Simulation summary

With r2SCAN+rVV10, we obtain for a 2D form of HfZrSe₂Te₂ (space group C2/m, No. 12) (2-layer stack) a calculated energy gap of 0.00 eV.